Simulation summary

compound, symmetry, system, theory, remark, result
hexagonal Nb₃AlC₂, "P6₃/mmc, #194", -, r²SCAN, -, intrinsic resistivity at 300 K 58 micro-ohm cm
trigonal YGaTeO₆(101̄2) surface, "P3̄1c, #163", -, r²SCAN, -, ionization potential (IP) 6.8 eV
cubic Ba₂NiWO₆, "Fm3̄m, #225", "temperature: 300, mass of: Ba, mass: 40.0", "Boltzmann equation in the hybrid HSE06, with Ba's mass set to 40", without scattering by spins, BTE-calculated LTC along the b axis at room temperature using the HSE06 hybrid functional with one element assigned a different mass 6.57 W/(m K); HSE06 phonon thermal conductivity in the c direction at room temperature from the Boltzmann transport equation with the mass of one atomic species changed 6.57 W/(m K)
orthorhombic Ga₂GeO₅, "Pnnm, #58", -, r²SCAN, -, "a-axis lattice thermal conductivity at room temperature (r2SCAN, phonon BTE) 2.51 W/(m K); phonon thermal conductivity along b at room temperature from r²SCAN Boltzmann transport calculations 3.41 W/(m K); c-axis lattice thermal conductivity at room temperature from the Boltzmann transport equation with r2SCAN 3.64 W/(m K); mean free path above which phonons carry half of the heat at room temperature (Boltzmann transport, r²SCAN) 12.3 nm; isotopically pure average lattice thermal conductivity at room temperature (r2SCAN, BTE) 3.23 W/(m K); relative weight of four-phonon processes in the scattering of heat-conducting phonons at room temperature (r2SCAN Boltzmann transport) 18.4 %"